{"compound": "InAlNSb", "space_group": "P3m1", "system": "(11-20)-oriented surface, 7.7 Å thick", "method": "PBEsol", "surface energy per unit area [J/m2]": 0.22}
{"compound": "LiNiO2", "space_group": "C2/m", "system": "(100) surface, 9.5 Å film", "method": "PET-OMat-S (machine-learned potential)", "surface energy per unit area [J/m2]": 1.20}
{"compound": "RuIr", "space_group": "P-6m2", "system": "(11-20)-oriented surface, 5.4 Å thick", "method": "SevenNet-0 (machine-learned potential)", "surface energy per unit area [J/m2]": 2.75}
{"compound": "W2GeSi3", "space_group": "P4mm", "system": "(110) surface, 4.6 Å film", "method": "r²SCAN", "remark": "doubtful: it includes the strain energy of another functional's geometry", "surface energy per unit area [J/m2]": 2.21}
{"compound": "GeZrO4", "space_group": "Cmmm", "system": "(100)-oriented surface, 13.2 Å thick", "method": "r²SCAN", "remark": "doubtful: it includes the strain energy of another functional's geometry", "surface energy per unit area [J/m2]": 1.02}
{"compound": "Si2CGe", "space_group": "P3m1", "system": "(11-20)-oriented surface, 3.5 Å thick", "method": "PBE", "surface energy per unit area [J/m2]": 0.31}
{"compound": "hcp iridium", "space_group": "P63/mmc", "system": "(0001)-oriented surface, 20.0 Å thick", "method": "PBE", "surface energy per unit area [J/m2]": 2.20}
{"compound": "CuZn", "space_group": "R-3m", "system": "(11-20) surface, 6.5 Å film", "method": "PBEsol", "surface energy per unit area [J/m2]": 2.01}
{"compound": "TiMoGe2Si2", "space_group": "F222", "system": "(110) surface, 8.4 Å film", "method": "PBE", "surface energy per unit area [J/m2]": 1.86}
{"compound": "V2TaMoC4", "space_group": "C2/m", "system": "(010)-oriented surface, 7.5 Å thick", "method": "vdW-DF-cx", "remark": "doubtful: it includes the strain energy of another functional's geometry", "surface energy per unit area [J/m2]": 3.53}
{"compound": "wurtzite ZnTe", "space_group": "P63mc", "system": "(11-20) surface, 4.4 Å film", "method": "SevenNet-l3i5 (machine-learned potential)", "surface energy per unit area [J/m2]": 0.15, "experimental value": "ZnTe (F-43m): surface energy 0.56 J/m² ((110) face, fracture energy, fracture experiments)"}
{"compound": "InAlO3", "space_group": "R3c", "system": "(11-20) surface, 5.2 Å film", "method": "PBE+D3", "remark": "doubtful: it includes the strain energy of another functional's geometry", "surface energy per unit area [J/m2]": 1.46}
{"compound": "B2AsSb", "space_group": "R3m", "system": "(11-20) surface, 8.9 Å film", "method": "r²SCAN", "remark": "doubtful: it includes the strain energy of another functional's geometry", "surface energy per unit area [J/m2]": 1.27}
{"compound": "In5PAs4", "space_group": "I-4m2", "system": "(100)-oriented surface, 8.7 Å thick", "method": "r²SCAN", "remark": "doubtful: it includes the strain energy of another functional's geometry", "surface energy per unit area [J/m2]": 0.58}
{"compound": "FeCoB2", "space_group": "Pmn21", "system": "(100)-oriented surface, 4.5 Å thick", "method": "MACE-MPA-0 (machine-learned potential)", "surface energy per unit area [J/m2]": 2.74}
{"compound": "ScAlN2", "space_group": "P3m1", "system": "(11-20)-oriented surface, 5.0 Å thick", "method": "PBEsol", "surface energy per unit area [J/m2]": 1.74}
{"compound": "HfTiO4", "space_group": "I-4m2", "system": "(100) surface, 7.7 Å film", "method": "LDA", "surface energy per unit area [J/m2]": 0.94}
{"compound": "NaBiS2", "space_group": "R-3m", "system": "(11-20) surface, 8.1 Å film", "method": "rSCAN", "remark": "doubtful: it includes the strain energy of another functional's geometry", "surface energy per unit area [J/m2]": 0.42}
{"compound": "BaFe2S4", "space_group": "I4/m", "system": "(100) surface, 3.6 Å film", "method": "r²SCAN", "remark": "doubtful: it includes the strain energy of another functional's geometry", "surface energy per unit area [J/m2]": 0.32}
{"compound": "bismuth antimonide", "space_group": "R3m", "system": "(11-20)-oriented surface, 4.4 Å thick", "method": "LAK", "remark": "doubtful: it includes the strain energy of another functional's geometry", "surface energy per unit area [J/m2]": 0.14}
{"compound": "L21 MnRh2Sn", "system": "(110)-oriented surface, 8.8 Å thick", "method": "LDA", "remark": "doubtful: it includes the strain energy of another functional's geometry", "surface energy per unit area [J/m2]": 1.79}
{"compound": "zinc-blende InSb", "space_group": "F-43m", "system": "(110) surface, 4.7 Å film", "method": "PET-MAD-S 1.6 (machine-learned potential)", "surface energy per unit area [J/m2]": 0.40}
{"compound": "GaBP2", "space_group": "R3m", "system": "(11-20)-oriented surface, 7.0 Å thick", "method": "PBE", "remark": "doubtful: it includes the strain energy of another functional's geometry", "surface energy per unit area [J/m2]": 0.47}
{"compound": "Zr2Ti3N5", "space_group": "C2/m", "system": "(100)-oriented surface, 9.0 Å thick", "method": "SevenNet-l3i5 (machine-learned potential)", "surface energy per unit area [J/m2]": 2.40}
{"compound": "Ru2CoNi", "space_group": "Pmmm", "system": "(110)-oriented surface, 6.3 Å thick", "method": "r²SCAN", "remark": "doubtful: it includes the strain energy of another functional's geometry", "surface energy per unit area [J/m2]": 2.23}
{"compound": "Ru5Rh", "space_group": "C2/m", "system": "(100)-oriented surface, 19.6 Å thick", "method": "r²SCAN", "remark": "doubtful: it includes the strain energy of another functional's geometry", "surface energy per unit area [J/m2]": 2.72}
{"compound": "Ga2Al2GeO8", "space_group": "C2/m", "system": "(001)-oriented surface, 7.6 Å thick", "method": "PBEsol", "surface energy per unit area [J/m2]": 1.40}
{"compound": "WMoC", "space_group": "I-4m2", "system": "(100)-oriented surface, 4.3 Å thick", "method": "PET-MAD-S 1.6 (machine-learned potential)", "surface energy per unit area [J/m2]": 2.34}
{"compound": "ZrTaN2", "space_group": "C2/m", "system": "(010)-oriented surface, 7.6 Å thick", "method": "r²SCAN", "remark": "doubtful: it includes the strain energy of another functional's geometry", "surface energy per unit area [J/m2]": 2.46}
{"compound": "Cd2Hg2ZnS5", "space_group": "Imm2", "system": "(100)-oriented surface, 4.1 Å thick", "method": "rSCAN", "remark": "doubtful: it includes the strain energy of another functional's geometry", "surface energy per unit area [J/m2]": 0.31}
{"compound": "4H-zinc monosulfide", "system": "(11-20)-oriented surface, 7.6 Å thick", "method": "PBE", "remark": "doubtful: it includes the strain energy of another functional's geometry", "surface energy per unit area [J/m2]": 0.46}
{"compound": "Na2CdSnS4", "space_group": "I-42m", "system": "(001)-oriented surface, 6.6 Å thick", "method": "PBE+D3(BJ)", "remark": "doubtful: it includes the strain energy of another functional's geometry", "surface energy per unit area [J/m2]": 0.81}